Tungsten-site gold (Au$_{W}$) in WV$_2$O$_6$ (P4$_2$/mnm) (1 in 4) was studied in r2SCAN meta-GGA (remark: doubtful), where its substitution energy equals 6.46 eV.

Cd substituting for Cu (site 2 of 3) in CoNi3Cu4 (P4mm) (1 in 16) was studied in r²SCAN+rVV10 (remark: doubtful: it includes the strain energy of another functional's geometry), where its substitution energy equals 0.54 eV.

Within HSE06 hybrid DFT, germanium-site arsenic (As$_{Ge}$) (next to 2 Ge and 2 Si) in Sn$_2$Ge$_3$Si$_7$ (Cm) (1 in 9) (remark: doubtful: it includes the strain energy of another functional's geometry) is found to have a substitution energy of 0.64 eV.

Within r2SCAN meta-GGA, I substituting for S in Pb7S2Se5 (C2/m) (1 in 6) is found to have a substitution energy of 0.69 eV.

Within DFT-LDA, Rh substituting for Ta in TaTe4 (C2/c) (1 in 6) (remark: doubtful: it includes the strain energy of another functional's geometry) is found to have a substitution energy of 1.95 eV.

P substituting for Se (site 3 of 5) in TiSn4S5Se5 (P3m1) (1 in 15) was studied in rVV10, where its substitution energy equals 1.57 eV.

Chromium-site copper (Cu$_{Cr}$) in La$_2$Cr$_2$C$_3$ (C2/m) (1 in 8) was studied in HSE06 hybrid DFT (remark: doubtful: it includes the strain energy of another functional's geometry), where its substitution energy equals 0.27 eV.

Gold-site vanadium in beta-Ti$_3$Au (1 in 8) was studied in HSE06 hybrid DFT, where its substitution energy equals 2.40 eV.

Within GGA-PBEsol, Pb substituting for Sr (12-fold site) in Ruddlesden–Popper Sr3Ti2O7 (I4/mmm) (1 in 12) is found to have a substitution energy of 4.44 eV.

Ge substituting for P in Y2VPO8 (I-4m2) (1 in 4) was studied in r2SCAN meta-GGA, where its substitution energy equals 5.54 eV.

Si substituting for Sn (site 2 of 3) in Sn3Ge2 (F222) (1 in 18) was studied in PET-MAD-S 1.6 (machine-learned potential), where its substitution energy equals 0.25 eV.

Within GGA-PBEsol, titanium-site vanadium in ZrTiCu (P4/nmm) (1 in 8) is found to have a substitution energy of 0.58 eV.

Within r2SCAN meta-GGA, fluorine-site chlorine (Cl$_{F}$) (7-fold site) in SrAg$_6$F$_8$ (R-3) (1 in 24) is found to have a substitution energy of 1.23 eV.

Within HSE06 hybrid DFT, niobium-site molybdenum (Mo$_{Nb}$) (site 1 of 5) in TiNb$_{10}$ (C2/m) (1 in 30) (remark: doubtful: it includes the strain energy of another functional's geometry) is found to have a substitution energy of -0.29 eV.

Ag substituting for Pd (site 1 of 2) in D022 NbPd3 (I4/mmm) (1 in 27) was studied in r2SCAN meta-GGA, where its substitution energy equals 0.99 eV.

Germanium-site aluminum (Al$_{Ge}$) in Hf$_3$Ru$_4$Ge (Pmmm) (1 in 4) was studied in HSE06 hybrid DFT (remark: doubtful: it includes the strain energy of another functional's geometry), where its substitution energy equals -1.12 eV.

As substituting for Bi in Zr6CuBi2 (P31m) (1 in 6) was studied in GGA-PBEsol, where its substitution energy equals -1.36 eV.

Aluminum-site tin (Sn$_{Al}$) in Cu$_3$AlTe$_4$ (P-43m) (1 in 4) was studied in r2SCAN meta-GGA (remark: doubtful), where its substitution energy equals 1.37 eV.

S substituting for N in Hf3Zr3C4N2 (P-3m1) (1 in 6) was studied in HSE06 hybrid DFT, where its substitution energy equals 1.45 eV.

Within BLYP, cadmium-site gallium (Ga$_{Cd}$) (site 1 of 3) in Cd$_3$In$_2$GeO$_8$ (P1) (1 in 6) (remark: doubtful: it includes the strain energy of another functional's geometry) is found to have a substitution energy of -1.80 eV.

Within PET-OMat-S+D3(BJ) (machine-learned potential), aluminum-site hafnium (Hf$_{Al}$) in monoclinic AlNbO$_4$ (1 in 6) is found to have a substitution energy of -1.07 eV.

Within r²SCAN+D3(BJ)-ATM, lanthanum-site strontium (Sr$_{La}$) in LaCu$_4$In (F-43m) (1 in 4) is found to have a substitution energy of 0.86 eV.

Within TM, fluorine-site bromine (Br$_{F}$) (3-fold site) in Rb$_3$LuF$_6$ (C2/m) (1 in 18) (remark: doubtful: it includes the strain energy of another functional's geometry) is found to have a substitution energy of 2.25 eV.

Within GGA-PBEsol, arsenic-site silicon (Si$_{As}$) in Ti$_4$As$_3$ (I-43d) (1 in 12) is found to have a substitution energy of 0.44 eV.